Simulation summary

## initially bare Si(100), with buckled dimers (p(2×2)), then modified (added Cl: 10.2 per nm²), recoil ejection of Cl from the surface, kick along the outward normal to the Cl atom, which has 1 Cl-Si bond to the surface and is outermost, 1.18 nm² cell at 0 K, one trajectory after a recoil of 3.683 eV, the departing fragment being the kicked atoms with any ligands that hung on them, less any that have broken away
r2SCAN molecular dynamics results
sum of the atomic-sphere magnetic moments of the departing fragment at 13.4 fs: 0.00 Bohr magnetons
sum of the atomic-sphere magnetic moments of the departing fragment at 25.2 fs: 0.00 Bohr magnetons
sum of the atomic-sphere magnetic moments of the departing fragment at 46.36 fs: 0.00 Bohr magnetons
sum of the atomic-sphere magnetic moments of the departing fragment at 81.38 fs: 0.05 Bohr magnetons
sum of the atomic-sphere magnetic moments of the departing fragment at 152.93 fs: 0.05 Bohr magnetons
sum of the atomic-sphere magnetic moments of the departing fragment at 220.49 fs: 0.09 Bohr magnetons

## aminated monoclinic HfO2(001), with 3.8 bridging NH2 and 3.8 bridging OH per nm², then modified (added HCl: 5.7 per nm²), recoil ejection of Cl from the surface, kick along the outward normal to the Cl atom, which has no covalent bonds to the surface and lies 0.08 Å below the highest atom, 1.06 nm² cell at 0 K, one trajectory after a recoil of 1.248 eV, the departing fragment being the kicked atoms with any ligands that hung on them, less any that have broken away
r2SCAN molecular dynamics results
remark: may be off, as the trajectory didn't conserve energy well
sum of the atomic-sphere magnetic moments of the departing fragment at 221.8 fs: 0.00 Bohr magnetons

## Si$_{0.5}$Ge$_{0.5}$(100) with Si-bonded OH and Ge-bonded H on each dimer, placed on alternate sides of the row, recoil ejection of GeH from the surface, kick along the outward normal to the group GeH as a whole, which has 2 Ge-Ge and 1 Ge-Si bonds to the surface and whose Ge lies 2.09 Å below the highest atom, 1.22 nm² cell at 0 K, one trajectory after a recoil of 8.068 eV, the departing fragment being the kicked atoms with any ligands that hung on them, less any that have broken away
r2SCAN molecular dynamics results
sum of the atomic-sphere magnetic moments of the departing fragment at 138.87 fs: 0.74 Bohr magnetons
sum of the atomic-sphere magnetic moments of the departing fragment at 173.37 fs: 0.76 Bohr magnetons

## restructured form of amorphous InGaZnO$_4$ with OH, subsequently with OH swapped for Br at 6.9/nm², recoil ejection of ZnBr from the surface, kick along the outward normal to the group ZnBr as a whole with ligands that it shared with its neighbours, which has 2 Zn-O, 1 Zn-Br, 1 Br-In and 1 Br-Zn bonds to the surface and whose Zn lies 1.66 Å below the highest atom, 1.16 nm² cell at 0 K, one trajectory after a recoil of 4.775 eV, the departing fragment being the kicked atoms with any ligands that hung on them, less any that have broken away
r2SCAN molecular dynamics results
remark: may be off, as the trajectory didn't conserve energy well; a learned potential made the glass
sum of the atomic-sphere magnetic moments of the departing fragment at 218.04 fs: 0.00 Bohr magnetons
sum of the atomic-sphere magnetic moments of the departing fragment at 269.03 fs: 0.00 Bohr magnetons
sum of the atomic-sphere magnetic moments of the departing fragment at 326.03 fs: 0.00 Bohr magnetons
sum of the atomic-sphere magnetic moments of the departing fragment at 371.03 fs: 0.00 Bohr magnetons
sum of the atomic-sphere magnetic moments of the departing fragment at 449.03 fs: 0.00 Bohr magnetons
sum of the atomic-sphere magnetic moments of the departing fragment at 524.03 fs: 0.00 Bohr magnetons

## wurtzite ZnO(10-10), initially bare, with O replaced by 2 Cl at 1.5 per nm², recoil ejection of Zn from the surface, kick along the outward normal to the Zn atom, which has 2 Zn-O and 2 Zn-Cl bonds to the surface and lies 2.85 Å below the highest atom, 1.34 nm² cell at 0 K, one trajectory after a recoil of 13.85 eV, the departing fragment being the kicked atoms with any ligands that hung on them, less any that have broken away
r2SCAN molecular dynamics results
sum of the atomic-sphere magnetic moments of the departing fragment at 8.43 fs: 0.00 Bohr magnetons
sum of the atomic-sphere magnetic moments of the departing fragment at 17.53 fs: 0.00 Bohr magnetons
sum of the atomic-sphere magnetic moments of the departing fragment at 25.57 fs: 0.00 Bohr magnetons
sum of the atomic-sphere magnetic moments of the departing fragment at 35.45 fs: 0.00 Bohr magnetons
sum of the atomic-sphere magnetic moments of the departing fragment at 45.85 fs: 0.00 Bohr magnetons
sum of the atomic-sphere magnetic moments of the departing fragment at 55.38 fs: 0.00 Bohr magnetons

## rearranged form of amorphous Si3N4 with NH2 and NH, recoil ejection of Si(NH2) from the surface, kick along the outward normal to the group Si(NH2) as a whole, which has 3 Si-N bonds to the surface and whose Si lies 2.25 Å below the highest atom, 1.16 nm² cell at 0 K, one trajectory after a recoil of 15.18 eV, the departing fragment being the kicked atoms with any ligands that hung on them, less any that have broken away
r2SCAN molecular dynamics results
remark: a learned potential made the glass
sum of the atomic-sphere magnetic moments of the departing fragment at 6.63 fs: 0.00 Bohr magnetons
sum of the atomic-sphere magnetic moments of the departing fragment at 14.79 fs: 0.00 Bohr magnetons
sum of the atomic-sphere magnetic moments of the departing fragment at 24.56 fs: 0.23 Bohr magnetons
sum of the atomic-sphere magnetic moments of the departing fragment at 43.01 fs: 0.45 Bohr magnetons
sum of the atomic-sphere magnetic moments of the departing fragment at 70.24 fs: 0.38 Bohr magnetons
sum of the atomic-sphere magnetic moments of the departing fragment at 97.23 fs: 0.36 Bohr magnetons

## W(110) covered by a half-monolayer O adlayer in threefold hollows, (2×1) periodicity, recoil ejection of WO from the surface, outward normal recoil on the WO moiety as a whole, bridging ligands shared with neighbours included, surface coordination 10 W-W/2 O-W, W 1.20 Å down from the highest atom, 1.13 nm² surface cell, 0 K, 10.74 eV, one trajectory, ejecta defined as the kicked atoms with ligands still bound, less any that have separated
r2SCAN molecular dynamics results
sum of the atomic-sphere magnetic moments of the departing fragment at 16.56 fs: 0.00 Bohr magnetons
sum of the atomic-sphere magnetic moments of the departing fragment at 34.41 fs: 0.00 Bohr magnetons
sum of the atomic-sphere magnetic moments of the departing fragment at 58.41 fs: 2.30 Bohr magnetons
sum of the atomic-sphere magnetic moments of the departing fragment at 82.41 fs: 3.38 Bohr magnetons
sum of the atomic-sphere magnetic moments of the departing fragment at 112.41 fs: 3.24 Bohr magnetons
sum of the atomic-sphere magnetic moments of the departing fragment at 151.41 fs: 4.22 Bohr magnetons